Formula & Space group & Case & Theory & Remark & Result \\
\hline
tetragonal Bi2GaTl & No. 123 & using the TlInBi2 cell parameters & DFT (PBEsol) & - & mean distance to the nearest neighbour 3.236 Å; mean distance from the Ga site to its 10 nearest neighbours 3.313 Å \\
trigonal CCr3N3Zr & No. 156 & using the Cr3RuCN3 cell parameters & DFT (PBEsol) & - & mean distance to the nearest neighbour 1.994 Å; mean distance from the Zr site to its 6 nearest neighbours 2.248 Å \\
monoclinic NiPd2PtSi4 & No. 6 & applied [001]–[010] shear of +3.38% & DFT (PBEsol) & - & mean distance to the nearest neighbour 2.370 Å; shortest distance from Si to its first shell of neighbours 2.342 Å; longest distance from Si to its first shell of neighbours 2.847 Å \\
Ga3Se2S & - & sheet, +1.5% biaxial strain in its plane & DFT (PBE) & - & mean distance to the nearest neighbour 2.447 Å; height between the outermost atoms 4.882 Å; shortest distance from Se to its first shell of neighbours 2.504 Å; longest distance from Se to its first shell of neighbours 2.520 Å \\
VCl3 & - & sheet & DFT (PBE) & not the ground state & mean distance to the nearest neighbour 2.390 Å; height between the outermost atoms 2.740 Å; lattice constant a 6.111 Å; mean distance from the V site to its 6 nearest neighbours 2.390 Å \\
orthorhombic GeN2Zn & - & applied [001]–[010] shear of +4.5% & DFT (PBEsol) & - & mean distance to the nearest neighbour 1.899 Å; shortest distance from N to its first shell of neighbours 1.848 Å; longest distance from N to its first shell of neighbours 2.042 Å \\
monoclinic HfO7TiY2 & No. 8 & (010) biaxial strain, ε∥ = -3%, ε⊥ = 0 & DFT (PBE) & - & mean distance to the nearest neighbour 1.931 Å; shortest distance from Ti to its first shell of neighbours 1.780 Å; longest distance from Ti to its first shell of neighbours 1.892 Å \\
S4Sc2Zn & - & nanosheet, using the ZnIn2S4 cell parameters & PBE+D3(BJ) & - & mean distance to the nearest neighbour 2.399 Å; height between the outermost atoms 9.149 Å; mean distance from the Sc site to its first shell of neighbours 2.542 Å \\
SSeSn & - & nanosheet, -2.4% uniaxial strain along the shortest lattice vector & r2SCAN meta-GGA & - & mean distance to the nearest neighbour 2.610 Å; height between the outermost atoms 3.059 Å; shortest distance from S to its first shell of neighbours 2.579 Å; longest distance from S to its first shell of neighbours 2.621 Å; transverse strain in the plane 0.586 % \\
hexagonal CuSe & - & (0001) biaxial strain, ε∥ = +1.5%, ε⊥ = 0 & r2SCAN meta-GGA & - & mean distance to the nearest neighbour 2.390 Å; shortest distance from Se to its first shell of neighbours 2.336 Å; longest distance from Se to its first shell of neighbours 2.483 Å \\
orthorhombic ordered Hf0.25Zr0.75Si2 & No. 21 & using the HfTi3Si8 cell parameters & DFT (PBE) & - & mean distance to the nearest neighbour 2.563 Å; mean distance from the Zr site to its first shell of neighbours 2.834 Å \\
GaInSe3 & - & nanosheet, uniaxially strained in-plane by -2%, normal to a shortest lattice vector & DFT (PBE) & - & mean distance to the nearest neighbour 2.513 Å; height between the outermost atoms 6.566 Å; shortest distance from Ga to its first shell of neighbours 2.359 Å; longest distance from Ga to its first shell of neighbours 2.545 Å; transverse strain in the plane 0.730 % \\